{"compound": "Cu(111) (clean surface)", "system": "Zn atom (bonded to 2 Cl, and to 3 Cu of the surface) of intact adsorbed ZnCl2, at a coverage of 1.14/nm²", "method": "RPBE ΔSCF on r2SCAN+rVV10 geometries", "remark": "its lab check passed, but had no case like this; its calibration, in a metal, may not carry over; at best metastable, as a reacted form is lower", "Zn 2p3/2 core-electron binding energy (CEBE) from E_F on a scale anchored to one measured line [eV]": 1021.58}
{"compound": "cubic BAs", "space_group": "F-43m", "system": "Si on B's site, in its lowest form at each charge", "method": "HSE06", "remark": "not checked against measurements", "change in defect formation energy at -1.5% volumetric strain under hydrostatic deformation, charge state +1, Fermi level at the VBM [meV]": 193, "change in defect formation energy at +1.5% volumetric strain under hydrostatic deformation, charge state +1, Fermi level at the VBM [meV]": -187, "formation enthalpy change of the defect in charge state +1 with -2% equibiaxial strain in the (001) plane, Fermi energy at the valence-band edge [meV]": 504, "formation enthalpy change of the defect in charge state +1 with +2% equibiaxial strain in the (001) plane, Fermi energy at the valence-band edge [meV]": -184, "ΔE^f (q = +1, E_F = E_v, σ ∥ [110], ε = -1%) [meV]": 166, "ΔE^f (q = +1, E_F = E_v, σ ∥ [110], ε = +1%) [meV]": -46}
{"compound": "gaseous P4", "system": "name: tetraphosphorus", "method": "binary-encounter-Bethe (BEB) theory on Hartree-Fock orbitals with an ωB97M-V threshold", "remark": "not checked against measurements", "total electron impact ionisation cross-section at 10 eV [Å²]": 0.202, "total electron impact ionisation cross-section at 12 eV [Å²]": 1.73, "total electron impact ionisation cross-section at 15 eV [Å²]": 4.51, "total electron impact ionisation cross-section at 20 eV [Å²]": 7.95, "total electron impact ionisation cross-section at 30 eV [Å²]": 12.1, "total electron impact ionisation cross-section at 50 eV [Å²]": 14.4}
{"compound": "the first transition state in the aqueous cleavage of the Si-N bond of Si(OH)3-NH2 (a cluster model of silicon nitride) by F⁻ with NH4⁺", "system": "3 further explicit waters, etchant at 1 mol/L, its parts already together, associative path; at this point: Si-F forms and H transfer", "method": "B3LYP-D4/C-PCM", "silicon–nitrogen separation along the bond to the leaving group [Å]": 1.897, "imaginary-mode frequency ν_i (magnitude) [cm^-1]": 187, "bond-forming Si–F distance [Å]": 2.296, "angle between the incoming and leaving groups at the reaction center [degrees]": 170}